Simulation summary

formula  space group  case  theory  remark  result
CScSnZr  P-6m2  P_C defect, 1 out of 8  r2SCAN+D3(BJ)  -  N(E) within ~0.4 eV of EF 0.333 states/eV per atom
CaFe4O12Sr3  Amm2  -  OFR2  -  N(E) within ~0.4 eV of EF 0.256 states/eV per atom; spin polarization around the Fermi energy -33.74 %; largest atomic spin magnetic moment 2.718 μ_B
Al7Co2Fe2  C2/m  Pt_Fe defect, 1 out of 6  HSEsol  doubtful: the run may have ended in a false, metastable or unconverged electronic or spin state  N(E) within ~0.4 eV of EF 0.181 states/eV per atom; spin polarization around the Fermi energy 8.65 %; total magnetic moment per cell 13.01 μ_B; largest atomic spin magnetic moment 2.374 μ_B
Al6Cu3Ni2Pt  P4mm  Pd_Ni defect (site 1 of 2), 1 out of 8  HSE06  -  N(E) within ~0.4 eV of EF 0.192 states/eV per atom
CaZn4Si3  P4/mmm  neutral Ca interstitial, 32-atom cell  GGA-PBEsol  -  N(E) within ~0.4 eV of EF 0.232 states/eV per atom
Cu6TaTi2  P6/mmm  -  r²SCAN  -  N(E) within ~0.4 eV of EF 0.513 states/eV per atom
Al3Fe8Sc  P3m1  In_Al defect (next to 4 Al and 12 Fe), 1 out of 9  GGA-PBEsol  -  N(E) within ~0.4 eV of EF 1.080 states/eV per atom; spin polarization around the Fermi energy -0.15 %; total magnetic moment per cell 25.11 μ_B; largest atomic spin magnetic moment 1.389 μ_B
CNZr3  R3m  neutral V_N defect, supercell size: 35 atoms  r²SCAN  doubtful: the average over energy may be far from the value at the Fermi level itself, and can even change the other way  N(E) within ~0.4 eV of EF 0.517 states/eV per atom
LaMgSn  P63/mmc  -  r2SCAN+SOC  -  N(E) within ~0.4 eV of EF 0.511 states/eV per atom
Ta4Ga2C  Pbam  -  r²SCAN  -  N(E) within ~0.4 eV of EF 0.442 states/eV per atom
C2Hf3N3Zr2  C2/m  -  LDA  -  N(E) within ~0.4 eV of EF 0.227 states/eV per atom
STeW  F-43m  -  HSE12s  doubtful: the cell's symmetry or starting geometry may have kept it from a lower structure  N(E) within ~0.4 eV of EF 0.566 states/eV per atom